According to PBEsol, Hf2C in P-3m1 (on the lattice of Ta2C) has a lowest optical phonon frequency at Γ (imaginary shown as negative) of 156.3 cm⁻¹.

At the PBEsol level, NiAgCu<sub>2</sub> in P4mm shows a lowest optical phonon frequency at Γ (imaginary shown as negative) of 116.1 cm⁻¹.

At the r²SCAN level, MgCdZnO<sub>3</sub> in P-3m1 (-2% [0001] uniaxial strain) shows a lowest optical phonon frequency at Γ (imaginary shown as negative) of 63.57 cm⁻¹, a ⟨ε<sub>∞</sub>⟩ of 4.411 and a polarization-averaged long-wavelength refractive index of 2.100.

At the Stillinger-Weber (force field) level, Zn<sub>2</sub>CdHgS<sub>3</sub>Se in Amm2 ((100) plane strained biaxially by +0.75%) shows a lowest optical phonon frequency at Γ (imaginary shown as negative) of 60.60 cm⁻¹.